{"formula": "Mg4CdZnAs4", "sg": "P1", "case": "neutral As vacancy (next to 1 Cd, 4 Mg and 2 Zn), 30-atom cell, from the pure elements", "xc": "PET-OMAD-S (machine-learned potential)", "ΔE_f [eV]": 1.95}
{"formula": "CaTaO₃", "sg": "Pm3̄m", "xc": "MACE-MPA-0 (machine-learned potential)", "V/N [Å³/atom]": 13.0}
{"formula": "Be₂Zn₃Se₂Te₃", "sg": "Cm", "xc": "revPBE", "conduction-band effective mass [m₀]": 0.14}
{"formula": "Sc2GaN3", "sg": "I4/mmm", "case": "(001) surface, 19.7 Å film", "xc": "BLYP", "remark": "doubtful: it includes the strain energy of another functional's geometry", "E_surf [J m⁻²]": 0.63}
{"formula": "BiSc₃Se₂Te₄", "case": "2D sheet", "xc": "revTPSS", "theoretical VBM–CBM gap [eV]": 0.79}
{"formula": "Cu₂InAl₃", "sg": "Fmm2", "case": "(110)-oriented surface, film thickness 4.3 Å", "xc": "PBEsol", "remark": "doubtful", "density of states N(E) averaged over approximately E_F ± 0.2 eV [states/eV per atom]": 0.599}
{"formula": "Ga₂LuScO₆", "sg": "Cm", "xc": "PBEsol", "remark": "doubtful", "E_form [eV per atom]": -2.66}
{"formula": "B2 ruthenium monoaluminide", "case": "(110)-oriented surface, film thickness 6.3 Å", "xc": "revPBE", "remark": "doubtful: it includes the strain energy of another functional's geometry", "E_surf [J m⁻²]": 2.06}
{"formula": "Cd₃HgZnTe₅", "sg": "P1", "xc": "PET-OMAD-S (machine-learned potential)", "E_form [eV per atom]": -0.33}
{"formula": "Cd₂Zn₂TeSe₃", "sg": "R3m", "xc": "PBEsol", "theoretical density [g/cm^3]": 5.603, "⟨d_NN⟩ [Å]": 2.514, "a [Å]": 4.226, "lattice constant c [Å]": 41.40, "average distance between Se and its 4 nearest neighbours [Å]": 2.568, "average distance between Te and its 4 nearest neighbours [Å]": 2.652}
{"formula": "hexagonal diamond Si", "sg": "P63/mmc", "case": "(0001) surface, 9.5 Å film, hydrogen-capped", "expt.": "bulk Si (4H, P63/mmc): optical gap 1.2 eV (single crystal)", "xc": "PBEsol", "theoretical VBM–CBM gap [eV]": 0.90}
{"formula": "InGaSb2", "sg": "P3m1", "case": "Zn substituting for In, 1 in 9", "xc": "r2SCAN+rVV10", "substitution energy [eV]": 0.29}